DFT results

PBE+U predicts that ordered Ba0.5Sr0.5TiO3 in Fm-3m (remark: doubtful: the cell and its end members may not have kept one structure) has an energy of mixing from SrTiO3 and BaTiO3 in the I4/mcm structure of 8.250 meV/atom.